r2SCAN+rVV10 run on Nb3SBr4Cl3 in No. 156 finished: electron density-of-states effective mass = 6.2 m0, NC (300 K) = 3.9e+20 cm⁻³, energy offset of the second conduction band from the first = 0.69 eV, mh* = 8.5 m0, density-of-states mass md* for holes = 12 m0, effective density of states in the valence band at 300 K = 1.1e+21 cm⁻³
r2SCAN+rVV10 run on C7H2BrCl2N in No. 14 finished: electron density-of-states effective mass = 11 m0, NC (300 K) = 9e+20 cm⁻³, energy offset of the second conduction band from the first = 0.00 eV, mh* = 7.9 m0, density-of-states mass md* for holes = 8.3 m0, effective density of states in the valence band at 300 K = 6e+20 cm⁻³
r2SCAN run on ErBe3P3 in No. 148 finished: electron density-of-states effective mass = 1.8 m0, NC (300 K) = 5.8e+19 cm⁻³, energy offset of the second conduction band from the first = 0.47 eV, mh* = 0.34 m0, density-of-states mass md* for holes = 0.60 m0, effective density of states in the valence band at 300 K = 1.2e+19 cm⁻³
r2SCAN run on ordered Na1.5Li0.5TiO3 in No. 12 finished: electron density-of-states effective mass = 3.5 m0, NC (300 K) = 1.6e+20 cm⁻³, energy offset of the second conduction band from the first = 0.06 eV, mh* = 2.2 m0, density-of-states mass md* for holes = 4.6 m0, effective density of states in the valence band at 300 K = 2.4e+20 cm⁻³
r2SCAN+rVV10 run on Y2In3UTe6 in No. 12 finished: electron density-of-states effective mass = 2.0 m0, NC (300 K) = 7e+19 cm⁻³, spacing of the two lowest conduction bands in the spin channel of the CBM = 0.03 eV, mh* = 0.21 m0, density-of-states mass md* for holes = 0.20 m0, effective density of states in the valence band at 300 K = 2.3e+18 cm⁻³
r2SCAN+rVV10 run on Cs2SnSe2S in No. 12 finished: electron density-of-states effective mass = 0.49 m0, NC (300 K) = 8.6e+18 cm⁻³, energy offset of the second conduction band from the first = 0.26 eV, mh* = 2.1 m0, density-of-states mass md* for holes = 3.1 m0, effective density of states in the valence band at 300 K = 1.3e+20 cm⁻³
r2SCAN+rVV10 run on C11H15NO4 in No. 4 finished: electron density-of-states effective mass = 8.2 m0, NC (300 K) = 5.9e+20 cm⁻³, energy offset of the second conduction band from the first = 0.00 eV, mh* = 15 m0, density-of-states mass md* for holes = 9.4 m0, effective density of states in the valence band at 300 K = 7.3e+20 cm⁻³
r2SCAN+U run on MnTiSnO6 in No. 102 finished: electron density-of-states effective mass = 1.2 m0, NC (300 K) = 3.4e+19 cm⁻³, spacing of the two lowest conduction bands in the spin channel of the CBM = 0.13 eV, mh* = 1.7 m0, density-of-states mass md* for holes = 1.7 m0, effective density of states in the valence band at 300 K = 5.4e+19 cm⁻³
r2SCAN run on K3ErSi3O8(OH)2 in Pnma finished: electron density-of-states effective mass = 0.48 m0, NC (300 K) = 8.5e+18 cm⁻³, energy offset of the second conduction band from the first = 0.80 eV, mh* = 12 m0, density-of-states mass md* for holes = 14 m0, effective density of states in the valence band at 300 K = 1.3e+21 cm⁻³
r2SCAN run on Cs2I3O8(IO3) in No. 173 finished: electron density-of-states effective mass = 10 m0, NC (300 K) = 8.1e+20 cm⁻³, energy offset of the second conduction band from the first = 0.00 eV, mh* = 6.3 m0, density-of-states mass md* for holes = 7.4 m0, effective density of states in the valence band at 300 K = 5e+20 cm⁻³
r2SCAN+rVV10 run on Cs4HCl2F in No. 10 finished: electron density-of-states effective mass = 0.78 m0, NC (300 K) = 1.7e+19 cm⁻³, energy offset of the second conduction band from the first = 0.02 eV, mh* = 7.4 m0, density-of-states mass md* for holes = 6.9 m0, effective density of states in the valence band at 300 K = 4.6e+20 cm⁻³
r2SCAN+U run on Sr3CoTa2O9 in No. 164 finished: electron density-of-states effective mass = 0.80 m0, NC (300 K) = 1.8e+19 cm⁻³, spacing of the two lowest conduction bands in the spin channel of the CBM = 0.58 eV, mh* = 6.6 m0, density-of-states mass md* for holes = 7.6 m0, effective density of states in the valence band at 300 K = 5.3e+20 cm⁻³